Calculated properties

HSE06-D3(BJ)//r²SCAN+rVV10 with a CCSD(T) cluster correction predicts that the etch step (*O)SiF3 + HF(g) + H2O(g) → *OH + H2O(g) + SiF4(g) (HF breaking the last Si-O back bond, with H2O as the proton's relay; once the site has reacted with 2 HF) on (101) face of low cristobalite (SiO2) bearing 4.9 F atoms per nm² (simulation box with 1.63 nm² in-plane area) (remark: not checked against measurements) has an energy of co-adsorption of both molecules prior to reaction (exothermic negative) of -0.93 eV, an E(separated products) − E(separated reactants) of -0.11 eV, a ΔE_rxn from isolated reactants to adsorbed products (before desorption) of -0.95 eV and a desorption energy E_des of both gas-phase products of 0.84 eV.